KPuVO5 (C2/c)
functional: r2SCAN+U
absolute local spin moment on Pu including SOC: 3.29 μB
net spin moment with SOC: 3.85 μB per formula unit